DFT results

* Li2HOI in Pnma, (001) surface, 6.5 Å film: HSE06@PBE theoretical minimum direct band gap 4.944 eV
* TiGeSi in Fdd2: LDA V/N 14.3 Å³/atom